Formula, Functional, Remark, Valence offset (film less substrate) [eV], Conduction offset (film less substrate) [eV]
"I-42d CuAlS2(101) on I-42d CuGaS2(101), fit 3", r²SCAN+rVV10 with HSE06 band edges, this method missed its lab check, -0.32, 0.64
MgBe2N2(0001) on YPO4(110), r²SCAN+rVV10 with HSE06 band edges, -, 3.58, 1.13
HgCdO2(11-1) on AlGaAs2(100) [zincblende (110)], r²SCAN+rVV10 with HSE06 band edges, -, -1.55, -1.45
GeS(001) on ZnP2(001), r²SCAN+rVV10 with HSE06 band edges, -, 0.18, -0.26